Computed values

[PBE] hexagonal LiNi₂Tl in P6₃/mmc, #194, Cd_Li center, 1 in every 6 substituted (remark: doubtful: it includes the strain energy of another functional's geometry): substitution energy = 0.58 eV